Calculated properties

Task: estimate the HSE06 on r2SCAN geometries result for an O atom (bonded to 2 Ga and 1 Zn; 2.77 Å from the defect) at an O vacancy holding one H (charge +1; as H on metal; the missing O was bonded to 1 In, 1 Ga and 2 Zn; nearest metals Ga at 1.9 Å, Zn at 2.1 Å, Zn at 2.5 Å, In at 2.6 Å and Ga at 3.5 Å) in melt-quenched amorphous InGaZnO4 (quench rate 3 K/ps) (remark: such values missed their lab check; a learned potential made the glass).
Answer: ¹⁷O quadrupolar coupling constant C_Q 4.52 MHz

Q: What does r2SCAN give for an O atom (bonded to 3 In and 1 Ga; 2.35 Å from the defect) at interstitial H (charge -1; as H on metal; nearest metals In at 1.8 Å, Ga at 2.2 Å, Zn at 2.3 Å, In at 3.1 Å and In at 3.3 Å) in amorphous oxide with a metal composition of In:Ga:Zn = 3:1:2 (remark: such values missed their lab check; a learned potential made the glass; usually not the lowest form at this charge)?
A: The ¹⁷O quadrupolar coupling constant C_Q is -3.68 MHz and the asymmetry ηQ of the quadrupole coupling tensor is 0.17.

Q: What does r2SCAN give for an O atom (bonded to 2 In, 1 Ga and 1 Zn; 3.94 Å from the defect) at interstitial H (charge -1; as H on metal; nearest metals In at 1.8 Å, In at 1.9 Å, Ga at 3.1 Å, Ga at 3.3 Å and In at 3.3 Å) in amorphous oxide with a metal composition of In:Ga:Zn = 10:1:1 (remark: such values missed their lab check; a learned potential made the glass; usually not the lowest form at this charge; includes a lasting rearrangement of the glass)?
A: The ¹⁷O quadrupolar coupling constant C_Q is -2.95 MHz and the asymmetry ηQ of the quadrupole coupling tensor is 0.79.

Task: estimate the r2SCAN result for an O atom (bonded to 2 In and 2 Zn; to 2 In and 1 Zn without the defect; 3.13 Å from the defect) at an O vacancy holding one H (charge -1; as H on metal; the missing O was bonded to 2 In and 2 Zn; nearest metals Zn at 1.9 Å, In at 1.9 Å, Zn at 2.3 Å, In at 2.6 Å and Zn at 3.7 Å) in amorphous In-Ga-Zn oxide (In:Ga:Zn = 2:1:3) (remark: such values missed their lab check; a learned potential made the glass; it may ionize in a larger cell; metals trap two of the electrons, and in HSE06 such forms are almost never as stable as charge +1; the sign means little, as η is near 1).
Answer: ¹⁷O quadrupolar coupling constant C_Q -3.32 MHz and asymmetry ηQ of the quadrupole coupling tensor 0.98

Q: What does LAK on r2SCAN geometries give for an O atom (bonded to 2 Ga and 1 Zn; 3.72 Å from the defect) at interstitial H (charge +1; as a hydroxyl; nearest metals Zn at 2.5 Å, Zn at 2.6 Å, Ga at 2.7 Å, In at 2.7 Å and In at 2.9 Å) in amorphous oxide with a metal composition of In:Ga:Zn = 2:2:1 (remark: such values missed their lab check; a learned potential made the glass)?
A: The ¹⁷O quadrupolar coupling constant C_Q is 3.49 MHz.

Q: What does r2SCAN with semicore states give for an O atom (bonded to 3 In and 1 Zn at 2.07 to 2.19 Å) in a-In-Zn-O (cation ratio In:Zn = 5:1) (undefected host, quenched structure no. 2) (remark: such values missed their lab check; a learned potential made the glass)?
A: The ¹⁷O quadrupolar coupling constant C_Q is -3.60 MHz.

Task: estimate the LAK on r2SCAN geometries result for an O atom (bonded to 1 Ga and 2 Zn; 3.41 Å from the defect) at an O vacancy (charge 0; the missing O was bonded to 1 In and 2 Ga; nearest metals In at 1.5 Å, Ga at 1.7 Å, Ga at 2.8 Å, Zn at 3.2 Å and Zn at 3.3 Å) in amorphous oxide with a metal composition of In:Ga:Zn = 2:1:1 (remark: such values missed their lab check; a learned potential made the glass).
Answer: ¹⁷O quadrupolar coupling constant C_Q 4.38 MHz

Q: What does LAK on r2SCAN geometries give for an O atom (bonded to 1 In and 2 Ga; 2.52 Å from the defect) at an O vacancy holding two H (charge 0; as two H on metals; the missing O was bonded to 1 In and 3 Ga; nearest metals Ga at 2.1 Å, Ga at 2.1 Å, In at 2.3 Å, Ga at 2.8 Å and In at 3.5 Å) in a-In-Ga-O (cation ratio In:Ga = 1:5) (remark: such values missed their lab check; a learned potential made the glass)?
A: The ¹⁷O quadrupolar coupling constant C_Q is 4.15 MHz.

Task: estimate the LAK on r2SCAN geometries result for an O atom (bonded to 1 In, 1 Ga and 2 Zn at 1.90 to 2.27 Å) in amorphous oxide with a metal composition of In:Ga:Zn = 4:2:3 (undefected host, quenched structure no. 3) (remark: such values missed their lab check; a learned potential made the glass).
Answer: ¹⁷O quadrupolar coupling constant C_Q 1.74 MHz

Task: estimate the r2SCAN result for an O atom (bonded to 1 In and 3 Zn; 3.96 Å from the defect) at an O vacancy holding one H (charge -1; as H on metal; the missing O was bonded to 2 In and 1 Zn; nearest metals In at 1.9 Å, Zn at 2.1 Å, In at 2.2 Å, In at 3.2 Å and Zn at 3.6 Å) in a-In-Zn-O (cation ratio In:Zn = 1:1) (remark: such values missed their lab check; a learned potential made the glass; the structure isn't a minimum in HSE06; it may ionize in a larger cell; metals trap two of the electrons, and in HSE06 such forms are almost never as stable as charge +1).
Answer: ¹⁷O quadrupolar coupling constant C_Q -1.75 MHz and asymmetry ηQ of the quadrupole coupling tensor 0.51

Q: What does LAK on r2SCAN geometries give for an O atom (bonded to 3 In and 1 Zn; 2.41 Å from the defect) at interstitial H (charge -1; as H on metal; nearest metals In at 1.9 Å, In at 1.9 Å, In at 2.5 Å, In at 2.8 Å and Zn at 3.3 Å) in amorphous In-Ga-Zn oxide (In:Ga:Zn = 5:1:3) (remark: such values missed their lab check; a learned potential made the glass; usually not the lowest form at this charge)?
A: The ¹⁷O quadrupolar coupling constant C_Q is 2.95 MHz.

Task: estimate the LAK on r2SCAN geometries result for an O atom (bonded to 2 In and 1 Ga; 2.68 Å from the defect) at an O vacancy holding one H (charge -1; as H on metal; the missing O was bonded to 1 In and 2 Ga; nearest metals Zn at 1.7 Å, In at 1.8 Å, In at 2.3 Å, In at 2.4 Å and Ga at 3.5 Å) in amorphous oxide with a metal composition of In:Ga:Zn = 4:1:1 (remark: such values missed their lab check; a learned potential made the glass; metals trap two of the electrons, and in HSE06 such forms are almost never as stable as charge +1).
Answer: ¹⁷O quadrupolar coupling constant C_Q 5.03 MHz

Task: estimate the LAK on r2SCAN geometries result for an O atom (neighbours In at 2.15 Å (which has 5 O), In at 2.16 Å (5 O), In at 2.30 Å (6 O), In at 2.33 Å (6 O); 1.95 Å from the defect) at an O vacancy (charge +2; the missing O was bonded to 4 In; nearest metals In at 2.0 Å, In at 2.2 Å, In at 2.3 Å, In at 3.0 Å and Ga at 3.2 Å) in a-In-Ga-O (cation ratio In:Ga = 3:1) (remark: such values missed their lab check; a learned potential made the glass).
Answer: ¹⁷O quadrupolar coupling constant C_Q -2.79 MHz and asymmetry ηQ of the quadrupole coupling tensor 0.61

Task: estimate the LAK on r2SCAN geometries result for an O atom (bonded to 1 In, 1 Ga and 1 Zn; to 1 In, 1 Ga and 2 Zn without the defect; 3.54 Å from the defect) at an O vacancy (charge 0; the missing O was bonded to 4 Zn; nearest metals Zn at 1.6 Å, Zn at 1.7 Å, Zn at 1.8 Å, Zn at 1.9 Å and Zn at 2.7 Å) in amorphous In-Ga-Zn oxide (In:Ga:Zn = 1:3:6) (remark: such values missed their lab check; a learned potential made the glass).
Answer: ¹⁷O quadrupolar coupling constant C_Q 3.16 MHz

Task: estimate the r2SCAN result for an O atom (bonded to 1 In and 2 Ga; 2.70 Å from the defect) at an O vacancy (charge +2; the missing O was bonded to 1 In and 2 Ga; nearest metals Ga at 2.3 Å, Ga at 2.4 Å, In at 2.4 Å, Ga at 3.1 Å and Ga at 3.1 Å) in a-In-Ga-O (cation ratio In:Ga = 2:1) (remark: such values missed their lab check; a learned potential made the glass; the structure isn't a minimum in HSE06; includes a lasting rearrangement of the glass).
Answer: ¹⁷O quadrupolar coupling constant C_Q 4.53 MHz and asymmetry ηQ of the quadrupole coupling tensor 0.51

Task: estimate the HSE06 on r2SCAN geometries result for an O atom (bonded to 2 In, 1 Ga and 1 Zn; 2.77 Å from the defect) at interstitial H (charge -1; as a hydroxyl; nearest metals In at 2.7 Å, In at 2.8 Å, In at 2.9 Å, Ga at 2.9 Å and Zn at 3.1 Å) in amorphous In-Ga-Zn oxide (In:Ga:Zn = 3:1:1) (remark: such values missed their lab check; a learned potential made the glass; it may ionize in a larger cell; metals trap two of the electrons, and in HSE06 such forms are almost never as stable as charge +1; includes a lasting rearrangement of the glass).
Answer: ¹⁷O quadrupolar coupling constant C_Q -2.79 MHz

Q: What does r2SCAN give for an O atom (bonded to 1 In and 3 Zn; 3.03 Å from the defect) at an O vacancy holding one H (charge +1; as H on metal; the missing O was bonded to 1 In, 1 Ga and 2 Zn; nearest metals Zn at 1.9 Å, Ga at 1.9 Å, In at 2.2 Å, Zn at 2.4 Å and In at 3.4 Å) in amorphous oxide with a metal composition of In:Ga:Zn = 1:1:2 (remark: such values missed their lab check; a learned potential made the glass)?
A: The ¹⁷O quadrupolar coupling constant C_Q is 4.44 MHz and the asymmetry ηQ of the quadrupole coupling tensor is 0.19.

Task: estimate the r2SCAN result for an O atom (neighbours Ga at 1.83 Å (which has 4 O), Zn at 1.95 Å (4 O), Zn at 1.97 Å (4 O); 2.98 Å from the defect) at an O vacancy holding one H (charge -1; as H on metal; the missing O was bonded to 1 In, 1 Ga and 1 Zn; nearest metals Ga at 1.7 Å, In at 2.1 Å, Zn at 2.5 Å, Ga at 2.9 Å and Ga at 3.1 Å) in amorphous In-Ga-Zn oxide (In:Ga:Zn = 1:2:1) (remark: such values missed their lab check; a learned potential made the glass; it may ionize in a larger cell; metals trap two of the electrons, and in HSE06 such forms are almost never as stable as charge +1).
Answer: ¹⁷O quadrupolar coupling constant C_Q 5.45 MHz and asymmetry ηQ of the quadrupole coupling tensor 0.38

Task: estimate the LAK on r2SCAN geometries result for an O atom (bonded to 3 Ga; 3.04 Å from the defect) at an O vacancy holding one H (charge -1; as H on metal; the missing O was bonded to 3 Ga; nearest metals Ga at 1.5 Å, Ga at 1.7 Å, Ga at 2.1 Å, Ga at 3.2 Å and Ga at 3.4 Å) in a-Ga-Zn-O (cation ratio Ga:Zn = 5:1) (remark: such values missed their lab check; a learned potential made the glass; metals trap two of the electrons, and in HSE06 such forms are almost never as stable as charge +1).
Answer: ¹⁷O quadrupolar coupling constant C_Q 4.33 MHz

Q: What does LAK on r2SCAN geometries give for an O atom (bonded to 2 In and 2 Zn at 2.02 to 2.25 Å) in amorphous oxide with a metal composition of In:Ga:Zn = 2:1:2 (undefected host, quenched structure no. 2) (remark: such values missed their lab check; a learned potential made the glass; the sign means little, as η is near 1)?
A: The ¹⁷O quadrupolar coupling constant C_Q is -2.22 MHz.

Task: estimate the HSE06 on r2SCAN geometries result for an O atom (bonded to 3 In; 3.79 Å from the defect) at an O vacancy (charge +2; the missing O was bonded to 4 In; nearest metals In at 1.8 Å, In at 2.2 Å, In at 2.2 Å, In at 2.8 Å and In at 3.6 Å) in amorphous oxide with a metal composition of In:Ga:Zn = 5:1:6 (remark: such values missed their lab check; a learned potential made the glass; includes a lasting rearrangement of the glass).
Answer: ¹⁷O quadrupolar coupling constant C_Q 4.39 MHz

Task: estimate the r2SCAN result for an O atom (bonded to 3 In; 3.89 Å from the defect) at interstitial H (charge -1; as H on metal; nearest metals In at 1.9 Å, In at 2.3 Å, In at 2.7 Å, In at 3.2 Å and Ga at 3.4 Å) in amorphous In-Ga oxide (In:Ga = 1:1) (remark: such values missed their lab check; a learned potential made the glass; usually not the lowest form at this charge).
Answer: ¹⁷O quadrupolar coupling constant C_Q 4.57 MHz and asymmetry ηQ of the quadrupole coupling tensor 0.29